cubic Laves phase CaPd2 / r²SCAN (remark: without LO-TO splitting) / highest zone-center phonon 250 cm⁻¹
In3AlSbN3 (Pmm2, No. 25) / PBEsol / density of states within about 0.2 eV of the Fermi level 0.141 states/eV per atom
CsGeI2Br (P4/mmm, No. 123) / PBEsol / formation energy -1.09 eV per atom
CaGd3Si8 (R32) / PBE+U / largest spin moment on one atom 7.040 μB
TaWS2Se2 (P-6m2, No. 187), +3% (0001) biaxial strain / r2SCAN+D3(BJ) / strain normal to the (0001) plane -0.914 %
Ag7Cd (Cmmm), +2% biaxial strain in the (010) plane, other dimensions held / GFN1-xTB (tight binding) / energy relative to the unstrained cell 8.987 meV/atom / mean in-plane stress, positive in tension 3.501 GPa
La3Sc intermetallic (Imm2, No. 44), under uniaxial strain of +2.4% in the [010] direction / LDA (remark: doubtful: the average over energy may be far from the value at the Fermi level itself, and can even change the other way) / density of states within about 0.2 eV of the Fermi level 1.829 states/eV per atom
LaScO3 (lanthanum scandium oxide) (P3m1, No. 156) / LDA (remark: doubtful: it includes the strain energy of another functional's geometry) / formation energy -3.66 eV per atom
In2GaAs3 (P3m1) / SCAN (remark: doubtful: it includes the strain energy of another functional's geometry) / formation energy -0.32 eV per atom
K2CuSb (Cmcm) / PBE (remark: without LO-TO splitting) / highest zone-center phonon 233 cm⁻¹
Pd3Ag intermetallic (Cmmm, No. 65) / PBE / density of states within about 0.2 eV of the Fermi level 1.083 states/eV per atom / mean Fermi velocity 3.407 10⁵ m/s
NbW2Ge3Si3 (I4mm, No. 107), +2% (100) biaxial strain, out-of-plane dimension fixed / PBEsol (remark: doubtful) / energy relative to the unstrained cell 15.30 meV/atom
NbHf3O8 (P2/m), +2% uniaxial strain along [010] / PBE / volume 12.6 Å³ per atom
ZnO (F-43m), +1.8% shear strain between [001] and [110] / LDA / hole mass (harmonic mean over directions) 0.355 m_e / energy relative to the unstrained cell 0.759 meV/atom / shear stress 1.170 GPa; vs experimental value: unstrained ZnO (P63mc): hole mass = 0.59 m_e (overall value)
Zn2AsBr (R3m, No. 160), [0001], [1-100] shear strain component = +1.5% / optB88-vdW / energy relative to the unstrained cell 0.138 meV/atom / shear stress 0.085 GPa
Sr2TaO2S2 (Imm2, No. 44) / MACE-MPA-0 (machine-learned potential) / volume 19.8 Å³ per atom
GaAlP2 (R3m) / GFN1-xTB (tight binding) / bulk modulus 69 GPa
rubidium potassium bismuth oxide (RbKBi2O4) (C2, No. 5) / PBE / hole mass (harmonic mean over directions) 1.533 m_e
ScIn2AlO6 (R3), R3 order with 58% unlike pairs / PBEsol / energy relative to the R3 order with 42% unlike pairs 9.489 meV/atom
As2Te2ClI (P3m1, No. 156) / PBE+D3(BJ) / electron effective mass 0.23 electron masses
Pd3Fe intermetallic (C2/m, No. 12) / EAM (force field) / lowest optical phonon at the zone centre (negative if imaginary) 96.13 cm⁻¹
B3P2As (Cmc2_1, No. 36) / GLLB-SC (remark: doubtful) / electron effective mass 0.33 electron masses
ScInGa2O6 (R3) / PBEsol / elastic constant C33 244.0 GPa / elastic constant C44 68.64 GPa / Poisson's ratio (Hill average) 0.318 / longitudinal speed of sound in a polycrystal 6.826 km/s / transverse speed of sound in a polycrystal 3.528 km/s / elastic Debye temperature 531.2 K
ScAlS2Se (P2/m) / PET-OMat-S (machine-learned potential) / formation energy -1.15 eV per atom